Compound & Space group & System & Functional & Remark & Result \\
\hline
SnPtS$_4$ & P-3m1 & - & r²SCAN+rVV10 & - & harmonic mean of the directional hole effective masses 1.172 m0 \\
Ca$_4$ZnO$_5$ & I4/mmm & - & LDA & doubtful & harmonic mean of the directional hole effective masses 0.970 m0 \\
BaHfSi3O9 & P-6c2 & -0.8% biaxial strain in the (0001) plane & BLYP & - & harmonic mean of the directional hole effective masses 2.916 m0 \\
CsSnClIBr & P4/mmm & - & r²SCAN & - & harmonic mean of the directional hole effective masses 0.048 m0 \\
Ti$_3$N$_2$O$_3$ & Cm & -1% isotropic strain within the (010) plane & r²SCAN & doubtful & harmonic mean of the directional hole effective masses 1.308 m0 \\
NaBO$_2$ & P2$_1$/c & - & PBEsol & - & harmonic mean of the directional hole effective masses 2.884 m0 \\
Pb$_2$TiSnO$_6$ & Pmm2 & +3.6% shear deformation between [010] and [001] & PBEsol & doubtful & harmonic mean of the directional hole effective masses 0.647 m0 \\
HfSiO4 & Cmmm & at 6 GPa & PBE & - & harmonic mean of the directional hole effective masses 1.678 m0 \\
Cd6S5Se & P3m1 & - & PBE & - & harmonic mean of the directional hole effective masses 0.356 m0 \\
Pb$_2$SnSe$_2$Te & I4mm & - & PBE & doubtful: the gap is so narrow that the bands may be inverted & harmonic mean of the directional hole effective masses 0.467 m0 \\
ordered In$_{0.75}$Ga$_{0.25}$S & I422 & 0.5 GPa & PBE & doubtful: the gap is so narrow that the bands may be inverted & harmonic mean of the directional hole effective masses 0.474 m0 \\
La$_2$ScAlO$_6$ & P4/mmm & - & LDA & - & harmonic mean of the directional hole effective masses 0.734 m0 \\
LaYGeI$_2$ & - & atomically thin sheet, in-plane strain: -1.5%, biaxial & r²SCAN & - & harmonic mean of the directional hole effective masses 0.527 m0; E$_{strain}$ 4.185 meV per atom; mean in-plane stress (σ$_{xx}$ + σ$_{yy}$)/2 (negative in compression) -1.343 N/m \\
CdBe4Se5 & I-4m2 & - & PBEsol & - & harmonic mean of the directional hole effective masses 0.422 m0 \\